At the HISS level, Na2NiZnO4 (P2/m, #10) shows a lowest q = 0 optical phonon frequency ν_opt (minus sign if imaginary) of 130.2 cm⁻¹.

At the PBEsol level, ordered AgIn0.5Ga0.5Se2 (I-4, #82) shows a lowest q = 0 optical phonon frequency ν_opt (minus sign if imaginary) of 25.49 cm⁻¹.

At the r2SCAN level, RbSrH2F (P4/mmm, #123) (fixed RbCaH2F cell) shows a lowest q = 0 optical phonon frequency ν_opt (minus sign if imaginary) of -165.2 cm⁻¹.

According to r²SCAN+rVV10, HfReS2Te2 (P3m1) has a lowest q = 0 optical phonon frequency ν_opt (minus sign if imaginary) of 21.19 cm⁻¹.

At the PET-OMAD-S (machine-learned potential) level, TaIr (P4/mmm, #123) (+1% axial strain in the [100] direction) shows a lowest q = 0 optical phonon frequency ν_opt (minus sign if imaginary) of 128.2 cm⁻¹.

According to MACE-MPA-0 (machine-learned potential), ZrAgGe2 (P4/nmm, #129) has a lowest q = 0 optical phonon frequency ν_opt (minus sign if imaginary) of 69.28 cm⁻¹.

According to MACE-MPA-0+D3(BJ) (machine-learned potential), Hf2N2Se (Immm) has a lowest q = 0 optical phonon frequency ν_opt (minus sign if imaginary) of 20.77 cm⁻¹.

At the PBEsol level, LiLuZn (P-62m) shows a lowest q = 0 optical phonon frequency ν_opt (minus sign if imaginary) of 83.19 cm⁻¹.

At the PET-OMAD-S (machine-learned potential) level, Ba3Zn3SbAs2H3 (R3) shows a lowest q = 0 optical phonon frequency ν_opt (minus sign if imaginary) of 68.42 cm⁻¹.

At the PBEsol level, NiLi3 (P4/mmm) shows a lowest q = 0 optical phonon frequency ν_opt (minus sign if imaginary) of 100.9 cm⁻¹.

According to r2SCAN, A15 V3Au (-2.4% (001) biaxial strain) has a lowest q = 0 optical phonon frequency ν_opt (minus sign if imaginary) of 61.87 cm⁻¹.

According to r²SCAN+rVV10, Sc3BiSeTe5 (Cm, #8) (-1% (100) biaxial strain) has a lowest q = 0 optical phonon frequency ν_opt (minus sign if imaginary) of 45.67 cm⁻¹.